Calculated properties

At the r2SCAN with spin–orbit coupling level, V$_{15}$Mn (space group Cmmm) shows an orbital contribution to the Mn magnetic moment with spins oriented along the a axis of 0.009 μB and an orbital magnetic moment of manganese with spins along c of 0.009 μB.